clean (100) surface of silicon with p(2×2) ordering of buckled dimers, N atom (bonded to 2 C and Hf) of intact adsorbed HfCp(NMe2)3, coverage 0.85 per nm² by r²SCAN+rVV10 (remark: partly dissociated, with a bond stretched by over 18%) => r(N-C) 1.46 Å, r(N-Hf) 2.06 Å, height above the topmost non-hydrogen atom of the adsorbate-free surface 3.1 Å
fluorinated monoclinic HfO2(-111), with 18.3 F per nm², N atom (bonded to 2 C, and to Hf of the surface) of intact adsorbed pyridine, coverage 0.76 per nm² by r²SCAN+rVV10 (remark: the surface is metastable, as it has a lower form; a bond of the surface opens) => r(N-C) 1.34 Å, nitrogen–hafnium bond distance to the surface 2.39 Å, height above the topmost non-hydrogen atom of the adsorbate-free surface 0.2 Å
4H-SiC(0001) surface functionalized with one OH at each top-layer Si site, N atom (in C6H18HfN3; bonded to 2 C and Hf; accepting an H bond from O; one of 3 alike) of the adsorbed product of the step O-H* + Hf(NMe2)4 → O-Hf(NMe2)3* + HNMe2, coverage 1.02 per nm² by r²SCAN+rVV10 (remark: an idealized termination; the product may have lower forms) => r(N-C) 1.45 Å, r(N-Hf) 2.07 Å, acceptor···H separation in the H bond accepted from O–H 2.16 Å, height above the topmost non-hydrogen atom of the adsorbate-free surface 2.5 Å
bare NiSi(010), in the setting Pnma, whose b is the shortest axis, N atom (bonded to 2 C and Si; one of 2 alike) of intact adsorbed SiH(NMe2)3, coverage 0.89 per nm² by r²SCAN+rVV10 (remark: the thin slab distorts; the surface is metastable, as it has a lower form; at best metastable, as a reacted form is lower) => r(N-C) 1.45 Å, r(N-Si) 1.72 Å, height above the topmost non-hydrogen atom of the adsorbate-free surface 3.4 Å
amorphous SiO<sub>2</sub> with a surface OH density of 4.1 nm⁻², N atom (in a molecule with no bond to the surface; bonded to 2 C and Si; accepting an H bond from O) of intact adsorbed SiMe3(NMe2), coverage 0.69 per nm² by r²SCAN+rVV10 (remark: one small patch, and a learned potential made the glass; the surface is metastable, as it has a lower form) => r(N-C) 1.47 Å, r(N-Si) 1.80 Å, acceptor···H separation in the H bond accepted from O–H 1.51 Å, height above the topmost non-hydrogen atom of the adsorbate-free surface 1.2 Å
bare (100) face of TiN, N atom (in C2H6N; bonded to 2 C, and to Ti of the surface) of the adsorbed product of the step Hf(NMe2)4 → Hf(NMe2)3* + NMe2*, coverage 0.86 per nm² by r²SCAN+rVV10 (remark: the program warned about the relaxation's electronic state; the product may have lower forms) => r(N-C) 1.44 Å, nitrogen–titanium bond distance to the surface 1.99 Å, height above the topmost non-hydrogen atom of the adsorbate-free surface 2.1 Å
β-Si<sub>3</sub>N<sub>4</sub>(0001) surface with 6.0 NH<sub>2</sub> and 6.0 NH groups per nm², N atom (in C7H13N2Zr; bonded to 2 C and Zr; accepting an H bond from N) of the adsorbed product of the step N-Zr(C5H5)(NMe2)2* + NH3 → N-Zr(C5H5)(NH2)(NMe2)* + HNMe2 (earlier: ZrCp(NMe2)3 binds at N-H and loses NMe2 as HNMe2), coverage 0.67 per nm² by r²SCAN+rVV10 (remark: the product may have lower forms) => r(N-C) 1.45 Å, r(N-Zr) 2.09 Å, acceptor···H separation in the H bond accepted from N–H 2.22 Å, height above the topmost non-hydrogen atom of the adsorbate-free surface 2.6 Å
p(2×1)-O/Mo(110) (0.5 ML, threefold hollow), N atom (in C2H8NSi; bonded to 2 C and Si, and to Mo of the surface) of reacted SiH3(NMe2) (split into C2H8NSi (on Mo and O) and H (on Mo)), coverage 0.89 per nm² by r²SCAN+rVV10 (remark: other products may be lower) => r(N-C) 1.48 Å, r(N-Si) 1.76 Å, nitrogen–molybdenum bond distance to the surface 2.63 Å, height above the topmost non-hydrogen atom of the adsorbate-free surface 1.5 Å
clean amorphous InGaZnO<sub>4</sub> surface, N atom (bonded to 2 C and Si) of intact adsorbed SiH(NMe2)3, coverage 0.86 per nm² by r²SCAN+rVV10 (remark: one small patch, and a learned potential made the glass; at best metastable, as a reacted form is lower; a bond of the surface opens) => r(N-C) 1.45 Å, r(N-Si) 1.73 Å, height above the topmost non-hydrogen atom of the adsorbate-free surface 2.0 Å
clean Ru(0001), N atom (in C4H12N2Ti; bonded to 2 C and Ti, and to Ru of the surface) of the adsorbed product of the step Ti(NMe2)3* → Ti(NMe2)2* + NMe2* (earlier: Ti(NMe2)4 dissociates at its bond to NMe2), coverage 0.99 per nm² by r²SCAN+rVV10 (remark: the product may have lower forms) => r(N-C) 1.46 Å, r(N-Ti) 2.04 Å, nitrogen–ruthenium bond distance to the surface 2.17 Å, height above the topmost non-hydrogen atom of the adsorbate-free surface 2.3 Å
clean W(110), N atom (in C2H6N; bonded to 2 C, and to 2 W of the surface; one of 2 alike) of reacted Sn(NMe2)4 (split into C4H12N2Sn (on W) and 2 × C2H6N (on W)), coverage 0.88 per nm² by r²SCAN+rVV10 (remark: other products may be lower) => r(N-C) 1.47 Å, min. N-W bond length (to surface) 2.15 Å, longest N–W bond length to the surface 2.28 Å, height above the topmost non-hydrogen atom of the adsorbate-free surface 1.9 Å
gaseous tris(dimethylamino)silane (SiH(NMe2)3), N atom (bonded to 2 C and Si; one of 3 alike), isolated molecule by r²SCAN+rVV10 => r(N-C) 1.45 Å, r(N-Si) 1.71 Å
bare NiAl(110), N atom (bonded to 2 C and Al) of intact adsorbed Al(NMe2)3, coverage 1.08 per nm² by r²SCAN+rVV10 => r(N-C) 1.44 Å, r(N-Al) 1.81 Å, height above the topmost non-hydrogen atom of the adsorbate-free surface 3.4 Å
gaseous (di-sec-butylamino)silane (SiH3(NsBu2)), N atom (bonded to 2 C and Si), isolated molecule by r²SCAN+rVV10 => r(N-C) 1.47 Å, r(N-Si) 1.72 Å
amorphous Al2O3 with 7.2 OH per nm², N atom (bonded to 2 C and Si, and to Al of the surface) of intact adsorbed trimethyl(pyrrolidino)silane, coverage 0.90 per nm² by r²SCAN+rVV10 (remark: one small patch, and a learned potential made the glass; the surface is metastable, as it has a lower form; a bond of the surface opens) => r(N-C) 1.53 Å, r(N-Si) 1.82 Å, nitrogen–aluminum bond distance to the surface 2.11 Å, height above the topmost non-hydrogen atom of the adsorbate-free surface 0.3 Å
clean Rh(111), N atom (in C4H12N2Si; bonded to 2 C and Si) of reacted SiH2(NMe2)2 (split into C4H12N2Si (on Rh) and 2 × H (on Rh)), coverage 1.01 per nm² by r²SCAN+rVV10 (remark: other products may be lower) => r(N-C) 1.45 Å, r(N-Si) 1.71 Å, height above the topmost non-hydrogen atom of the adsorbate-free surface 3.4 Å
clean CoSi<sub>2</sub>(111) with the surface stacking sequence Si/Co/Si, N atom (in C8H24N4Ta; bonded to 2 C and Ta; one of 3 alike) of reacted Ta(NMe2)5 (split into C8H24N4Ta (on Co and Si) and C2H6N (on Si)), coverage 0.91 per nm² by r²SCAN+rVV10 (remark: other products may be lower) => r(N-C) 1.45 Å, r(N-Ta) 2.01 Å, height above the topmost non-hydrogen atom of the adsorbate-free surface 3.1 Å
hydroxylated (0001) surface of wurtzite ZnO with 5.6 bridging OH groups per nm², N atom (in C6H18HfN3; bonded to 2 C and Hf) of the adsorbed product of the step O-H* + Hf(NMe2)4 → O-Hf(NMe2)3* + HNMe2, coverage 0.92 per nm² by r²SCAN+rVV10 (remark: the slab has an unscreened polarization field; the product may have lower forms) => r(N-C) 1.45 Å, r(N-Hf) 2.04 Å, height above the topmost non-hydrogen atom of the adsorbate-free surface 3.4 Å
bare (110) face of RuAl, N atom (in C6H18N3Sn; bonded to 2 C and Sn; one of 2 alike) of reacted Sn(NMe2)4 (split into C6H18N3Sn (on Al and Ru) and C2H6N (on Al and Ru)), coverage 1.00 per nm² by r²SCAN+rVV10 (remark: other products may be lower) => r(N-C) 1.44 Å, r(N-Sn) 2.06 Å, height above the topmost non-hydrogen atom of the adsorbate-free surface 3.8 Å
clean Al(111), N atom (in C2H6N; bonded to 2 C, and to Al of the surface) of the adsorbed product of the step SiMe3(NMe2) → SiMe3* + NMe2*, coverage 0.91 per nm² by r²SCAN+rVV10 (remark: the product may have lower forms) => r(N-C) 1.45 Å, nitrogen–aluminum bond distance to the surface 1.85 Å, height above the topmost non-hydrogen atom of the adsorbate-free surface 2.4 Å
bare (001) surface of C54-TiSi<sub>2</sub>, N atom (bonded to 2 C and Si, and to Ti of the surface; one of 2 alike) of intact adsorbed SiH2(NEt2)2, coverage 0.64 per nm² by r²SCAN+rVV10 (remark: the thin slab distorts; the surface is metastable, as it has a lower form; partly dissociated, with a bond stretched by over 18%) => r(N-C) 1.49 Å, r(N-Si) 2.04 Å, nitrogen–titanium bond distance to the surface 2.19 Å, height above the topmost non-hydrogen atom of the adsorbate-free surface 2.3 Å
clean (100) surface of germanium with p(2×2) ordering of buckled dimers, N atom (in C6H18HfN3; bonded to 2 C and Hf, and to Ge of the surface) of the adsorbed product of the step Hf(NMe2)4 → Hf(NMe2)3* + NMe2*, coverage 0.78 per nm² by r²SCAN+rVV10 (remark: the product may have lower forms) => r(N-C) 1.47 Å, r(N-Hf) 2.23 Å, nitrogen–germanium bond distance to the surface 2.03 Å, height above the topmost non-hydrogen atom of the adsorbate-free surface 1.2 Å
clean m-ZrO<sub>2</sub>(-111), N atom (in C9H24HfN3; bonded to 2 C and Hf, and to Zr of the surface; one of 2 alike) of the adsorbed product of the step Hf(NEtMe)4 → Hf(NEtMe)3* + NEtMe*, coverage 0.75 per nm² by r²SCAN+rVV10 (remark: the product may have lower forms) => r(N-C) 1.47 Å, r(N-Hf) 2.21 Å, nitrogen–zirconium bond distance to the surface 2.38 Å, height above the topmost non-hydrogen atom of the adsorbate-free surface 1.3 Å
bare MgO(100), N atom (bonded to 2 C and Zr, and to Mg of the surface; one of 3 alike) of intact adsorbed Zr(NEtMe)4, coverage 0.71 per nm² by r²SCAN+rVV10 => r(N-C) 1.46 Å, r(N-Zr) 2.15 Å, nitrogen–magnesium bond distance to the surface 2.47 Å, height above the topmost non-hydrogen atom of the adsorbate-free surface 2.6 Å